Relaxed structures from a DFT study of Ga on Al's site near the interface of Al2O3 on GaN(0001)

They can include metastable forms and reference structures, such as a clean host or a free molecule. Learned potentials proposed many of the starting structures, and made any amorphous part.

A periodic cell (Al51Ga76H4N75O79, charge +1, net moment 1 μB), relaxed in r2SCAN:
285
Lattice="11.4785 0 0 -0.4415 11.47 0 -0.3313 -0.3754 23.6772" pbc="T T T"
N 0.787 10.103 0.04
N 8.726 2.467 0.115
N 2.521 4.015 0.066
N 10.941 4.798 0.13
N 6.529 0.187 0.232
N 0.321 1.703 0.191
N 4.731 6.28 0.205
N 6.948 8.57 0.173
N 3.892 9.375 0.191
N 1.668 7.073 0.255
N 10.042 7.848 0.313
N 9.147 10.898 0.286
N 7.841 5.52 0.425
Ga 5.138 1.487 0.679
Ga 2.148 2.206 0.701
Ga 7.315 3.675 0.72
Ga 10.465 3.017 0.785
Ga 4.298 4.472 0.766
Ga 1.23 5.248 0.805
Ga 3.454 7.593 0.838
Ga 0.344 8.383 0.85
Ga 5.647 9.853 0.84
Ga 2.535 10.642 0.75
Ga 10.959 11.35 0.804
Ga 8.291 0.73 0.861
Ga 9.652 6.045 0.88
Ga 6.478 6.828 0.866
Ga 8.675 9.101 0.908
N 5.175 1.455 2.665
N 2.103 2.214 2.67
N 10.492 2.985 2.728
N 7.385 3.737 2.703
N 4.296 4.502 2.723
N 1.22 5.274 2.744
N 2.532 10.635 2.711
N 10.944 11.386 2.742
N 8.278 0.705 2.782
N 9.617 6.033 2.805
N 6.507 6.814 2.796
N 3.422 7.577 2.768
N 0.345 8.345 2.778
N 8.712 9.104 2.823
N 5.637 9.872 2.771
Ga 3.421 0.948 3.349
Ga 6.496 0.201 3.38
Ga 0.348 1.706 3.366
Ga 8.725 2.488 3.393
Ga 5.617 3.223 3.355
Ga 2.537 3.984 3.371
Ga 10.947 4.752 3.415
Ga 7.831 5.515 3.39
Ga 4.733 6.283 3.392
Ga 1.659 7.055 3.408
Ga 10.055 7.832 3.425
Ga 6.946 8.602 3.443
Ga 3.857 9.372 3.387
Ga 0.789 10.127 3.413
Ga 9.172 10.899 3.413
N 6.509 0.191 5.323
N 3.415 0.943 5.304
N 0.338 1.699 5.318
N 8.731 2.477 5.338
N 5.634 3.231 5.304
N 2.531 3.99 5.324
N 7.839 5.524 5.33
N 4.745 6.296 5.331
N 1.653 7.048 5.349
N 3.858 9.364 5.331
N 0.775 10.113 5.349
N 10.936 4.754 5.355
N 10.053 7.819 5.361
N 6.957 8.601 5.372
N 9.174 10.89 5.353
Ga 4.305 4.504 5.941
Ga 11.381 -0.078 5.999
Ga 8.277 0.686 5.978
Ga 5.176 1.452 5.959
Ga 2.095 2.205 5.979
Ga 10.501 2.967 5.991
Ga 7.396 3.743 5.97
Ga 1.219 5.267 6.001
Ga 9.603 6.031 5.982
Ga 6.52 6.805 5.968
Ga 3.419 7.577 5.965
Ga 0.338 8.329 6.002
Ga 8.737 9.104 5.997
Ga 5.622 9.882 5.979
Ga 2.534 10.636 5.981
N -0.086 -0.096 7.947
N 8.282 0.672 7.925
N 5.166 1.453 7.899
N 2.087 2.2 7.934
N 10.509 2.955 7.942
N 7.403 3.741 7.913
N 4.309 4.513 7.877
N 9.599 6.023 7.925
N 6.533 6.82 7.905
N 3.418 7.578 7.906
N 0.339 8.315 7.947
N 8.755 9.096 7.938
N 5.623 9.89 7.919
N 2.522 10.629 7.924
N 1.21 5.263 7.963
Ga 8.73 2.454 8.548
Ga 5.624 3.233 8.515
Ga 2.564 3.98 8.538
Ga 4.76 6.305 8.494
Ga 6.967 8.622 8.529
Ga 3.854 9.367 8.546
Ga 6.501 0.21 8.573
Ga 3.415 0.929 8.579
Ga 0.336 1.667 8.623
Ga 10.897 4.75 8.583
Ga 7.833 5.532 8.566
Ga 1.671 7.059 8.582
Ga 10.057 7.792 8.592
Ga 0.779 10.086 8.617
Ga 9.185 10.885 8.591
N 5.619 3.247 10.442
N 4.774 6.324 10.413
N 6.473 0.261 10.522
N 3.39 0.916 10.529
N 8.737 2.454 10.481
N 2.598 3.973 10.491
N 7.806 5.534 10.525
N 10.06 7.755 10.54
N 6.978 8.671 10.458
N 3.848 9.377 10.48
N 9.207 10.891 10.535
N 0.33 1.628 10.607
N 10.873 4.745 10.555
N 1.695 7.029 10.56
N 0.789 10.018 10.576
Ga 7.386 3.718 11.041
Ga 1.224 5.213 10.993
Ga 10.475 2.927 11.136
Ga 4.37 4.561 11.062
Ga 6.502 6.871 11.076
Ga 3.485 7.592 11.087
Ga 8.765 9.113 11.096
Ga 5.622 9.929 11.071
Ga 8.272 0.675 11.187
Ga 5.116 1.522 11.18
Ga 2.107 2.205 11.156
Ga 0.332 8.235 11.247
Ga 2.527 10.603 11.2
Ga 9.532 6.021 11.268
Ga -0.518 11.269 11.303
H 8.315 0.629 12.721
O 1.139 5.009 12.822
O 6.579 7.386 12.841
O 7.313 3.332 12.856
O 4.809 4.795 12.898
O 3.892 7.524 12.887
O 9.072 8.966 12.923
O 5.323 10.018 12.883
O 4.691 1.969 12.967
O 1.828 2.408 12.986
O 10.419 2.989 13.073
O 9.039 6.136 13.125
O 0.228 7.837 13.145
O -0.252 10.702 13.101
O 2.548 10.807 13.077
Al 5.615 3.315 13.727
Al 8.141 7.672 13.656
Al 0.558 3.558 13.765
Al 5.298 8.409 13.804
Al 8.745 2.884 13.86
Al 4.062 6.077 13.897
Al 0.872 6.371 13.908
Al 4.141 10.912 13.958
Al 10.573 9.186 14.066
Al 1.142 11.09 14.303
Al 2.945 2.335 14.378
O 2.459 6.192 14.735
O 8.692 1.329 14.761
O -0.248 5.234 14.812
O 6.97 8.631 14.848
O 4.131 3.589 14.944
Al 9.38 5.737 14.886
O 5.577 0.471 14.995
O 4.26 9.433 14.981
O 8.971 4.033 15.13
O 5.083 6.865 15.077
O 9.655 7.633 15.085
O 0.477 0.744 15.21
O 3.119 0.697 15.165
O 6.668 2.958 15.193
O 0.723 9.566 15.219
O 9.462 10.254 15.223
O 1.442 3.103 15.296
Al 10.196 0.508 15.369
Al 7.057 1.172 15.581
O 7.551 5.96 15.664
Al 7.971 9.652 15.924
Al 6.512 7.333 16.121
Al 7.46 4.222 16.216
Al 4.534 0.845 16.482
Al 2.479 6.527 16.467
Al 0.693 2.014 16.606
Al -0.07 5.135 16.603
O 7.261 11.092 16.56
Al 4.275 3.952 16.654
Al 4.11 9.185 16.669
O 10.378 1.517 16.809
O 0.773 6.643 16.811
O 9.789 5.837 16.908
O 2.656 8.225 16.862
Al 0.979 8.984 16.865
Al 9.618 7.628 16.987
O 7.978 8.29 17.076
O 6.168 1.452 17.203
O 5.872 4.51 17.245
O 3.814 2.36 17.256
O 3.185 5.201 17.393
O 5.361 8.078 17.365
O 10.757 8.91 17.425
O 0.14 3.636 17.479
O 4.006 10.772 17.475
O 8.517 3.816 17.703
Al 9.52 2.433 18.001
Al 7.135 0.349 18.072
O 1.542 1.422 18.136
O 1.544 9.826 18.46
Al 9.101 5.368 18.568
O 8.494 1.165 18.745
Al 3.254 2.3 18.928
Al 5.818 4.627 19.015
O 9.675 7.193 18.972
Al 5.078 7.684 19.067
Al 10.287 9.34 19.088
Al 1.547 -0.035 19.185
O 5.92 10.777 19.267
O -0.625 11.052 19.284
Al 0.313 3.488 19.35
O 2.145 3.68 19.389
O 10.686 4.96 19.428
Al 2.917 5.327 19.37
O 4.643 6.007 19.372
O 1.646 6.637 19.447
O 3.749 8.811 19.448
O 8.697 10.119 19.391
Al 4.102 10.653 19.372
O 10.548 2.227 19.463
O 7.47 5.251 19.46
O 3.399 0.599 19.605
O 4.809 3.292 19.65
Al 1.932 8.444 19.647
Al 9.868 0.518 19.683
Al -0.229 6.672 19.81
Al 7.126 9.664 19.874
O 6.505 8.068 19.97
O 0.086 8.504 20.076
O 1.577 -0.286 21.129
O 6.728 2.107 21.32
O 0.524 3.637 21.307
Ga 7.617 5.134 21.302
O 3.064 5.15 21.307
O 3.976 10.625 21.337
O 9.321 0.64 21.416
Al 5.229 2.95 21.53
O 2.022 8.642 21.471
O 3.416 2.293 21.552
O 8.956 3.858 21.576
O 5.821 4.787 21.615
O 10.755 6.317 21.552
O 7.244 9.743 21.649
Al 3.16 0.463 21.671
Al 2.235 3.65 21.842
O 8 6.886 21.805
O 4.816 7.642 21.76
O 10.021 9.256 21.767
Al 0.469 9.595 21.77
Al 8.325 2.119 21.911
Al 10.613 4.531 21.928
Al 6.605 8.072 21.919
Al 4.473 5.908 22.03
Al 3.646 9.007 22.011
Al 8.763 10.479 22.144
Al 9.63 7.528 22.17
H -0.032 1.307 22.847
H 6.228 -0.226 22.888
H 1.343 6.733 22.912
N 3.078 0.522 23.648
N 5.248 2.87 23.654

A periodic cell (Al51Ga76H4N75O79, charge +2), relaxed in r2SCAN:
285
Lattice="11.4785 0 0 -0.4415 11.47 0 -0.3313 -0.3754 23.6772" pbc="T T T"
N 0.792 10.095 0.043
N 8.731 2.461 0.115
N 2.522 4.011 0.072
N 10.948 4.793 0.118
N 7.858 5.504 0.08
N 6.531 0.179 0.235
N 0.329 1.694 0.188
N 4.741 6.27 0.172
N 6.954 8.564 0.159
N 3.898 9.371 0.187
N 1.679 7.069 0.253
N 10.045 7.842 0.303
N 9.147 10.896 0.286
Ga 5.149 1.49 0.666
Ga 2.152 2.202 0.687
Ga 7.342 3.732 0.675
Ga 4.304 4.473 0.741
Ga 2.539 10.635 0.736
Ga 8.292 0.737 0.846
Ga 10.468 3.017 0.756
Ga 1.22 5.248 0.788
Ga 9.587 6.017 0.804
Ga 6.539 6.767 0.772
Ga 3.474 7.582 0.811
Ga 0.342 8.368 0.831
Ga 5.658 9.837 0.821
Ga 10.96 11.343 0.788
Ga 8.678 9.092 0.879
N 5.181 1.444 2.667
N 2.109 2.205 2.669
N 10.5 2.977 2.717
N 7.394 3.732 2.68
N 4.303 4.493 2.712
N 1.226 5.267 2.739
N 6.527 6.791 2.735
N 2.538 10.625 2.709
N 10.952 11.378 2.739
N 8.285 0.696 2.779
N 9.613 6.019 2.758
N 3.434 7.566 2.755
N 0.354 8.334 2.772
N 8.721 9.095 2.809
N 5.645 9.859 2.764
Ga 3.429 0.937 3.337
Ga 5.639 3.216 3.328
Ga 6.506 0.188 3.365
Ga 0.352 1.7 3.353
Ga 8.729 2.486 3.367
Ga 2.546 3.975 3.354
Ga 10.944 4.749 3.384
Ga 7.842 5.501 3.356
Ga 4.761 6.273 3.353
Ga 1.672 7.044 3.39
Ga 10.059 7.807 3.388
Ga 6.956 8.572 3.402
Ga 3.868 9.359 3.368
Ga 0.795 10.115 3.399
Ga 9.18 10.887 3.394
N 6.516 0.184 5.316
N 3.42 0.937 5.3
N 0.345 1.694 5.315
N 8.74 2.472 5.325
N 5.641 3.226 5.291
N 2.537 3.984 5.316
N 10.941 4.749 5.339
N 7.847 5.518 5.31
N 4.757 6.292 5.309
N 1.661 7.042 5.341
N 10.061 7.809 5.34
N 6.965 8.59 5.346
N 3.864 9.358 5.322
N 0.781 10.107 5.345
N 9.184 10.883 5.344
Ga 5.18 1.451 5.946
Ga 4.309 4.503 5.925
Ga 11.387 -0.079 5.994
Ga 8.285 0.686 5.962
Ga 2.099 2.204 5.975
Ga 10.506 2.966 5.982
Ga 7.403 3.741 5.951
Ga 1.221 5.262 5.99
Ga 9.608 6.027 5.968
Ga 6.526 6.799 5.95
Ga 3.427 7.569 5.952
Ga 0.34 8.324 5.99
Ga 8.742 9.096 5.976
Ga 5.63 9.874 5.958
Ga 2.539 10.632 5.975
N -0.071 -0.099 7.947
N 8.297 0.665 7.912
N 5.176 1.447 7.889
N 2.097 2.197 7.933
N 10.522 2.948 7.939
N 7.418 3.736 7.897
N 4.315 4.508 7.866
N 9.61 6.017 7.915
N 6.544 6.811 7.891
N 3.427 7.57 7.896
N 0.348 8.308 7.94
N 8.768 9.087 7.923
N 5.633 9.878 7.902
N 2.533 10.625 7.92
N 1.218 5.256 7.957
Ga 8.743 2.446 8.547
Ga 5.64 3.228 8.505
Ga 2.576 3.973 8.549
Ga 4.773 6.295 8.493
Ga 6.982 8.611 8.523
Ga 3.867 9.356 8.544
Ga 6.516 0.198 8.557
Ga 3.427 0.925 8.588
Ga 0.353 1.663 8.64
Ga 10.908 4.743 8.589
Ga 7.848 5.523 8.566
Ga 1.68 7.05 8.584
Ga 10.069 7.781 8.596
Ga 0.792 10.076 8.623
Ga 9.199 10.874 8.586
N 5.635 3.252 10.423
N 4.785 6.318 10.408
N 6.99 8.667 10.445
N 6.493 0.249 10.495
N 3.402 0.921 10.533
N 8.746 2.445 10.478
N 2.605 3.973 10.501
N 7.817 5.532 10.519
N 10.071 7.748 10.54
N 3.855 9.373 10.473
N 9.226 10.881 10.525
N 0.349 1.631 10.624
N 10.877 4.741 10.553
N 1.7 7.028 10.556
N 0.803 10.013 10.577
Ga 1.224 5.216 11.014
Ga 7.394 3.72 11.055
Ga 4.378 4.556 11.078
Ga 6.511 6.87 11.087
Ga 3.489 7.589 11.097
Ga 8.771 9.11 11.109
Ga 5.63 9.926 11.074
Ga 8.279 0.67 11.186
Ga 5.146 1.522 11.173
Ga 2.125 2.212 11.213
Ga 10.477 2.928 11.159
Ga 2.537 10.61 11.218
Ga 9.535 6.02 11.296
Ga 0.338 8.235 11.272
Ga -0.509 11.273 11.319
H 8.324 0.574 12.716
O 1.105 5.035 12.835
O 6.592 7.398 12.837
O 4.785 1.942 12.935
O 7.321 3.356 12.864
O 4.794 4.787 12.903
O 3.895 7.514 12.883
O 9.081 8.962 12.923
O 5.328 10.014 12.876
O 1.836 2.457 13.035
O 10.397 3.008 13.079
O 9.038 6.131 13.135
O -0.246 10.712 13.097
O 2.551 10.826 13.082
O 0.228 7.85 13.156
Al 5.608 3.309 13.747
Al 8.148 7.676 13.683
Al 0.512 3.6 13.8
Al 5.301 8.403 13.818
Al 8.726 2.91 13.895
Al 4.048 6.071 13.915
Al 0.849 6.384 13.948
Al 4.154 10.919 13.95
Al 10.572 9.201 14.091
Al 1.137 11.128 14.323
Al 2.851 2.394 14.515
O 8.663 1.329 14.736
O 2.447 6.196 14.745
O -0.275 5.229 14.827
Al 9.351 5.739 14.923
O 6.967 8.637 14.853
O 5.551 0.486 15.003
O 4.125 3.601 14.974
O 4.255 9.439 14.972
O 5.089 6.872 15.062
O 9.646 7.632 15.096
O 3.071 0.725 15.185
O 0.435 0.774 15.199
O 6.666 2.984 15.213
O 8.977 4.027 15.183
O 0.706 9.6 15.224
O 9.443 10.257 15.218
O 1.376 3.139 15.346
Al 10.156 0.514 15.377
Al 7.038 1.182 15.59
O 7.537 5.959 15.649
Al 7.96 9.657 15.946
Al 6.505 7.332 16.134
Al 7.455 4.236 16.282
Al 4.516 0.851 16.493
Al 2.446 6.519 16.487
Al 0.633 2.007 16.64
Al -0.129 5.116 16.637
O 7.26 11.112 16.565
Al 4.327 3.973 16.708
Al 4.084 9.183 16.664
O 10.326 1.504 16.823
O 0.746 6.599 16.819
O 2.618 8.231 16.844
Al 0.967 9.039 16.879
O 9.745 5.837 16.956
Al 9.61 7.621 17.026
O 7.965 8.286 17.083
O 6.152 1.463 17.202
O 3.801 2.372 17.248
O 5.903 4.538 17.343
O 3.199 5.215 17.401
O 5.333 8.073 17.353
O 10.749 8.917 17.43
O 0.06 3.612 17.508
O 3.984 10.774 17.464
O 8.497 3.835 17.765
Al 9.523 2.461 18.033
Al 7.133 0.381 18.082
O 1.524 1.414 18.123
O 1.542 9.844 18.462
Al 9.053 5.372 18.692
O 8.484 1.189 18.77
Al 3.26 2.313 18.928
O 9.687 7.225 19
Al 5.062 7.689 19.062
Al 10.268 9.326 19.106
Al 1.531 -0.024 19.191
Al 5.865 4.643 19.172
O 5.9 10.811 19.258
O -0.633 11.04 19.292
Al 0.306 3.483 19.377
O 2.134 3.684 19.369
Al 2.906 5.335 19.364
O 4.624 6.021 19.409
O 1.644 6.653 19.432
O 3.737 8.824 19.44
O 8.682 10.132 19.384
Al 4.088 10.664 19.363
O 10.56 2.21 19.48
O 10.691 4.967 19.469
O 3.384 0.608 19.604
O 4.793 3.26 19.64
Al 1.929 8.455 19.647
Al 9.864 0.515 19.683
O 7.505 5.227 19.665
Al -0.215 6.68 19.825
O 6.478 8.115 19.948
Al 7.104 9.704 19.872
O 0.095 8.518 20.087
O 1.571 -0.276 21.137
O 0.53 3.612 21.312
O 3.006 5.168 21.303
O 3.973 10.633 21.334
O 9.33 0.638 21.42
O 6.713 2.074 21.358
Al 5.217 2.933 21.508
O 5.733 4.751 21.52
O 2.025 8.648 21.475
O 3.406 2.293 21.565
O 8.999 3.8 21.561
O 10.782 6.327 21.571
O 7.22 9.786 21.648
Al 3.157 0.465 21.66
Ga 7.597 5.128 21.681
O 8.028 6.994 21.732
Al 2.23 3.65 21.841
O 4.819 7.648 21.757
O 10.031 9.282 21.767
Al 0.467 9.6 21.758
Al 8.336 2.119 21.891
Al 10.611 4.52 21.895
Al 6.615 8.094 21.882
Al 4.448 5.907 21.975
Al 3.653 9.011 21.997
Al 9.64 7.548 22.148
Al 8.756 10.485 22.136
H -0.024 1.298 22.843
H 6.234 -0.225 22.89
H 1.345 6.723 22.909
N 3.085 0.517 23.653
N 5.257 2.867 23.664

A periodic cell (Al51Ga76H4N75O79, charge -1, net moment 1 μB), relaxed in r2SCAN:
285
Lattice="11.4785 0 0 -0.4415 11.47 0 -0.3313 -0.3754 23.6772" pbc="T T T"
N 0.796 10.098 0.032
N 8.736 2.461 0.105
N 2.525 4.014 0.077
N 10.955 4.795 0.123
N 7.864 5.506 0.069
N 6.958 8.566 0.149
N 6.537 0.181 0.229
N 0.334 1.697 0.184
N 4.745 6.273 0.163
N 1.684 7.071 0.248
N 3.903 9.375 0.188
N 10.052 7.844 0.292
N 9.154 10.896 0.282
Ga 5.157 1.492 0.674
Ga 2.156 2.201 0.702
Ga 7.35 3.731 0.683
Ga 2.544 10.638 0.747
Ga 10.472 3.015 0.767
Ga 4.313 4.474 0.751
Ga 1.227 5.252 0.805
Ga 9.592 6.019 0.815
Ga 6.544 6.769 0.779
Ga 3.479 7.583 0.821
Ga 0.348 8.37 0.838
Ga 5.665 9.84 0.831
Ga 10.966 11.346 0.798
Ga 8.297 0.737 0.854
Ga 8.683 9.09 0.886
N 5.183 1.451 2.661
N 2.11 2.21 2.67
N 10.499 2.981 2.717
N 7.394 3.737 2.674
N 4.306 4.498 2.711
N 1.226 5.272 2.743
N 6.528 6.796 2.732
N 2.539 10.631 2.708
N 10.952 11.383 2.738
N 8.286 0.7 2.778
N 9.612 6.025 2.757
N 3.436 7.571 2.755
N 0.354 8.34 2.769
N 8.721 9.098 2.807
N 5.647 9.864 2.764
Ga 3.43 0.945 3.345
Ga 5.637 3.223 3.337
Ga 6.505 0.195 3.372
Ga 0.352 1.706 3.36
Ga 8.725 2.492 3.375
Ga 2.548 3.984 3.362
Ga 10.941 4.755 3.391
Ga 7.838 5.506 3.364
Ga 4.76 6.28 3.363
Ga 1.672 7.052 3.398
Ga 10.058 7.813 3.397
Ga 6.955 8.578 3.411
Ga 3.867 9.366 3.377
Ga 0.795 10.122 3.406
Ga 9.178 10.892 3.401
N 6.516 0.187 5.321
N 3.423 0.941 5.304
N 0.345 1.698 5.318
N 8.737 2.475 5.33
N 5.642 3.229 5.297
N 2.539 3.988 5.32
N 10.94 4.753 5.343
N 7.846 5.521 5.315
N 4.757 6.295 5.315
N 1.662 7.047 5.344
N 10.06 7.813 5.344
N 3.865 9.361 5.326
N 0.782 10.111 5.348
N 9.182 10.886 5.348
N 6.964 8.593 5.352
Ga 4.313 4.504 5.931
Ga 11.388 -0.078 5.995
Ga 8.286 0.686 5.968
Ga 5.184 1.453 5.953
Ga 2.102 2.206 5.976
Ga 10.506 2.967 5.983
Ga 7.404 3.742 5.958
Ga 1.223 5.265 5.991
Ga 9.609 6.028 5.971
Ga 6.528 6.8 5.955
Ga 3.43 7.572 5.956
Ga 0.343 8.326 5.992
Ga 8.743 9.097 5.98
Ga 5.632 9.876 5.965
Ga 2.542 10.635 5.978
N 8.287 0.673 7.922
N 5.171 1.455 7.901
N 2.093 2.203 7.938
N 10.513 2.956 7.945
N 7.409 3.744 7.91
N 4.311 4.515 7.876
N 9.603 6.025 7.922
N 6.537 6.819 7.901
N 3.422 7.578 7.905
N 0.343 8.316 7.946
N 8.761 9.095 7.931
N 5.628 9.888 7.913
N 2.529 10.633 7.928
N -0.08 -0.091 7.952
N 1.213 5.264 7.963
Ga 8.733 2.455 8.546
Ga 5.63 3.237 8.511
Ga 2.567 3.982 8.544
Ga 4.764 6.305 8.492
Ga 6.974 8.622 8.52
Ga 3.86 9.367 8.543
Ga 6.506 0.209 8.564
Ga 3.419 0.935 8.585
Ga 0.344 1.673 8.63
Ga 10.902 4.752 8.583
Ga 7.839 5.533 8.562
Ga 1.673 7.059 8.579
Ga 10.062 7.792 8.589
Ga 0.785 10.088 8.615
Ga 9.19 10.885 8.582
N 5.626 3.257 10.442
N 4.777 6.327 10.416
N 6.479 0.258 10.516
N 3.396 0.927 10.543
N 8.736 2.455 10.487
N 2.599 3.978 10.507
N 7.81 5.538 10.528
N 10.065 7.757 10.546
N 6.984 8.672 10.454
N 3.85 9.379 10.485
N 9.212 10.891 10.531
N 0.34 1.637 10.628
N 10.871 4.747 10.561
N 1.694 7.032 10.567
N 0.796 10.022 10.581
Ga 1.221 5.218 11.003
Ga 10.473 2.931 11.143
Ga 7.389 3.723 11.052
Ga 4.372 4.565 11.07
Ga 6.506 6.875 11.072
Ga 3.484 7.592 11.09
Ga 8.769 9.114 11.093
Ga 5.627 9.929 11.065
Ga 8.275 0.673 11.183
Ga 5.134 1.529 11.181
Ga 2.116 2.215 11.194
Ga 2.533 10.614 11.205
Ga 9.532 6.023 11.278
Ga 0.336 8.24 11.255
Ga -0.515 11.275 11.298
H 8.304 0.617 12.717
O 1.107 5.028 12.839
O 6.575 7.392 12.839
O 7.312 3.369 12.879
O 4.781 4.796 12.915
O 3.877 7.518 12.895
O 9.068 8.97 12.927
O 5.33 10.007 12.883
O 4.755 1.964 12.963
O 1.834 2.449 13.035
O 10.398 3.003 13.089
O 9.023 6.138 13.142
O -0.255 10.708 13.098
O 2.552 10.836 13.091
O 0.218 7.857 13.17
Al 5.605 3.329 13.745
Al 8.133 7.679 13.662
Al 0.521 3.583 13.787
Al 5.289 8.393 13.807
Al 8.731 2.909 13.883
Al 4.026 6.075 13.918
Al 0.835 6.38 13.934
Al 4.157 10.903 13.943
Al 10.565 9.202 14.068
Al 1.131 11.14 14.297
Al 2.875 2.4 14.491
O 8.656 1.34 14.754
O -0.291 5.239 14.829
O 2.424 6.207 14.759
Al 9.337 5.744 14.915
O 6.961 8.63 14.857
O 5.543 0.475 15.007
O 4.12 3.622 14.989
O 4.245 9.429 14.977
O 5.076 6.866 15.068
O 9.646 7.634 15.106
O 3.059 0.747 15.207
O 0.425 0.789 15.166
O 6.644 2.985 15.23
O 8.968 4.026 15.181
O 0.715 9.632 15.233
O 9.441 10.253 15.218
O 1.381 3.145 15.347
Al 10.151 0.508 15.36
Al 7.026 1.184 15.589
O 7.523 5.95 15.659
Al 7.959 9.648 15.943
Al 6.497 7.327 16.128
Al 7.455 4.228 16.291
Al 4.503 0.849 16.493
Al 2.418 6.504 16.504
Al 0.638 1.984 16.619
Al -0.16 5.079 16.631
O 7.253 11.102 16.559
Al 4.339 3.974 16.719
Al 4.068 9.169 16.665
O 10.336 1.447 16.832
O 2.587 8.226 16.847
O 0.742 6.515 16.898
Al 0.975 9.107 16.887
O 9.726 5.835 16.955
Al 9.619 7.621 17.02
O 7.968 8.282 17.084
O 6.148 1.45 17.205
O 3.812 2.375 17.264
O 5.914 4.53 17.367
O 3.221 5.223 17.406
O 5.328 8.069 17.35
O 10.765 8.916 17.431
O -0.004 3.562 17.493
O 3.976 10.766 17.458
O 8.508 3.821 17.764
Al 9.568 2.464 18.017
Al 7.147 0.381 18.077
O 1.517 1.397 18.104
O 1.554 9.865 18.47
Al 9.057 5.368 18.685
O 8.499 1.197 18.753
Al 3.289 2.326 18.95
O 9.699 7.237 18.994
Al 5.065 7.69 19.063
Al 10.264 9.309 19.115
Al 1.53 -0.012 19.2
Al 5.876 4.647 19.203
O 2.129 3.687 19.328
O 8.676 10.13 19.349
O 5.903 10.814 19.251
O -0.632 11.027 19.301
Al 0.309 3.482 19.377
O 10.711 4.974 19.426
Al 2.917 5.33 19.365
O 4.632 6.025 19.409
O 3.74 8.827 19.417
Al 4.088 10.667 19.359
O 10.576 2.199 19.488
O 1.669 6.656 19.451
O 3.39 0.614 19.594
O 4.794 3.267 19.649
Al 1.939 8.458 19.648
Al 9.865 0.51 19.674
O 7.522 5.232 19.662
Al -0.199 6.676 19.809
O 6.484 8.117 19.938
Al 7.107 9.705 19.866
O 0.111 8.511 20.075
O 1.577 -0.267 21.131
O 6.729 2.091 21.333
O 0.543 3.632 21.299
O 3.022 5.152 21.294
O 3.974 10.633 21.321
O 9.325 0.631 21.405
O 3.398 2.295 21.548
Al 5.229 2.936 21.544
O 9.02 3.799 21.547
O 5.745 4.762 21.494
O 10.782 6.32 21.55
O 2.037 8.664 21.467
O 7.229 9.788 21.635
Al 3.16 0.468 21.677
Ga 7.614 5.131 21.702
O 8.037 7.004 21.714
O 4.82 7.654 21.739
O 10.033 9.284 21.736
Al 0.475 9.608 21.766
Al 8.345 2.122 21.893
Al 2.234 3.653 21.87
Al 10.622 4.52 21.922
Al 6.622 8.097 21.891
Al 4.454 5.91 21.98
Al 3.659 9.017 22.014
Al 9.649 7.547 22.145
Al 8.762 10.486 22.143
H -0.018 1.299 22.839
H 6.243 -0.226 22.885
H 1.35 6.721 22.905
N 3.09 0.519 23.645
N 5.26 2.872 23.641
